Compound  System  Functional  Remark  Mixing enthalpy ΔH_mix with respect to Bi3Sb3Se4Te5 and As3Sb3Se4Te5 in the same 2D structure [meV per atom]
Bi2AsSb3Se4Te5  nanosheet  r²SCAN+rVV10  doubtful: it includes the strain energy of another functional's geometry  9.889